Computed values

The neutral point defect V_Zn in ordered Mg0.5Zn0.5O (space group R3m, #160) (28-atom cell) was studied in DFT-PBE, where its total spin moment m_s of the cell equals 2 μ_B and its largest single-site spin moment (m_max) equals 0.264 μ_B.